We ran EAM (force field) on the Pt-Au-Cu compound PtAu4Cu3 in Pmmm, No. 47 and found that its VRH shear modulus G is 41.30 GPa, its polycrystalline Young's modulus (Hill) is 113.6 GPa, its Poisson's ratio (Voigt–Reuss–Hill average) is 0.376, its polycrystalline longitudinal sound velocity is 3.535 km/s, its aggregate shear-wave velocity V_S is 1.578 km/s and its θ_D from the mean sound velocity is 216.4 K. We ran PET-OMat-S (machine-learned potential) on the Mn-Pt-Pd-Ni compound Mn4PtPdNi2 in Cmmm, No. 65 (under 10 GPa pressure) and found that its VRH shear modulus G is 121.0 GPa, its polycrystalline Young's modulus (Hill) is 294.6 GPa, its Poisson's ratio (Voigt–Reuss–Hill average) is 0.217, its polycrystalline longitudinal sound velocity is 5.423 km/s, its aggregate shear-wave velocity V_S is 3.259 km/s and its θ_D from the mean sound velocity is 473.6 K. When the V-Mo-Pt compound VMoPt8 in P4/m, No. 83 is calculated with SevenNet-0 (machine-learned potential), the VRH shear modulus G is 53.71 GPa, the polycrystalline Young's modulus (Hill) is 150.7 GPa, the elastic modulus C11 is 305.2 GPa, the elastic modulus C12 is 225.3 GPa, the elastic modulus C13 is 242.4 GPa and the elastic modulus C33 is 301.0 GPa. We ran PET-OMat-S (machine-learned potential) on Ta3Co7NiAl in P3m1 and found that its VRH shear modulus G is 76.73 GPa, its polycrystalline Young's modulus (Hill) is 205.1 GPa, its elastic modulus C11 is 355.7 GPa, its elastic modulus C12 is 154.0 GPa, its elastic modulus C13 is 127.4 GPa and its elastic modulus C33 is 353.1 GPa. We ran PET-MAD-S 1.6 (machine-learned potential) on InN2SiTi4 in P-6m2, No. 187 and found that its VRH shear modulus G is 99.31 GPa, its polycrystalline Young's modulus (Hill) is 243.2 GPa, its elastic modulus C11 is 258.4 GPa, its elastic modulus C12 is 80.52 GPa, its elastic modulus C13 is 95.31 GPa and its elastic modulus C33 is 266.9 GPa. We ran PET-OMat-S (machine-learned potential) on VWCr4 in Pmma and found that its VRH shear modulus G is 59.30 GPa, its polycrystalline Young's modulus (Hill) is 163.7 GPa, its Poisson's ratio (Voigt–Reuss–Hill average) is 0.380, its polycrystalline longitudinal sound velocity is 5.669 km/s, its aggregate shear-wave velocity V_S is 2.493 km/s and its θ_D from the mean sound velocity is 357.8 K. When Ag8Co in I4/mmm is calculated with EAM (force field) (remark: not the ground state), the VRH shear modulus G is 36.66 GPa, the polycrystalline Young's modulus (Hill) is 99.18 GPa, the elastic modulus C11 is 171.2 GPa, the elastic modulus C12 is 64.70 GPa, the elastic modulus C13 is 99.61 GPa and the elastic modulus C33 is 140.8 GPa. When Ga2Si4O11 in P-1 is calculated with MACE-MPA-0+D3(BJ) (machine-learned potential), the VRH shear modulus G is 30.40 GPa, the polycrystalline Young's modulus (Hill) is 79.52 GPa and the Poisson's ratio (Voigt–Reuss–Hill average) is 0.308. We ran MACE-MPA-0 (machine-learned potential) on the Co-Pt-Ni-Al compound CoPtNi3Al5 in I4/mmm, No. 139 and found that its VRH shear modulus G is 63.25 GPa, its polycrystalline Young's modulus (Hill) is 169.9 GPa, its highest zone-center phonon frequency of the computed cell is 342.6 cm^-1, its energy relative to the P4mm ordering with 18% unlike pairs is 6.721 meV per atom, its Poisson's ratio (Voigt–Reuss–Hill average) is 0.343 and its polycrystalline longitudinal sound velocity is 5.925 km/s. When the Cu-Ni compound Cu4Ni in I4/mmm, No. 139 is calculated with PET-OMat-S (machine-learned potential), the VRH shear modulus G is 57.27 GPa, the polycrystalline Young's modulus (Hill) is 153.0 GPa, the elastic modulus C11 is 247.0 GPa, the elastic modulus C12 is 78.79 GPa, the elastic modulus C13 is 138.2 GPa and the elastic modulus C33 is 191.1 GPa. When Ag2InCl5 (silver indium chloride) in Cmcm, No. 63 is calculated with SevenNet-0 (machine-learned potential), the VRH shear modulus G is 4.30 GPa, the polycrystalline Young's modulus (Hill) is 11.95 GPa, the Poisson's ratio (Voigt–Reuss–Hill average) is 0.390, the polycrystalline longitudinal sound velocity is 2.553 km/s, the aggregate shear-wave velocity V_S is 1.085 km/s and the θ_D from the mean sound velocity is 119.0 K. When the Pt-Cu-Al compound Pt3Cu2Al in Cmmm, No. 65 is calculated with EAM (force field) (remark: doubtful: it relaxed to a cell whose proportions differ from the given one's by over 8%), the VRH shear modulus G is 54.44 GPa, the polycrystalline Young's modulus (Hill) is 149.3 GPa, the Poisson's ratio (Voigt–Reuss–Hill average) is 0.371, the polycrystalline longitudinal sound velocity is 4.194 km/s, the aggregate shear-wave velocity V_S is 1.900 km/s and the θ_D from the mean sound velocity is 267.4 K.